At the harmonic transition-state theory on optB88-vdW//rev-vdW-DF2 level, CH<sub>2</sub>CHCCH<sub>2</sub>O* → CHCHCCH<sub>2</sub>O* + H* on Ru(10-11) (remark: the same calculation in rev-vdW-DF2 missed its lab check on barriers) shows a 200 °C forward rate constant, log10(k/s⁻¹) of 10.9, a 300 °C forward rate constant, log10(k/s⁻¹) of 11.4, a 400 °C forward rate constant, log10(k/s⁻¹) of 11.7 and a log10 of the site-normalized backward rate constant in s⁻¹ at unit coverages, 300 °C of 8.4.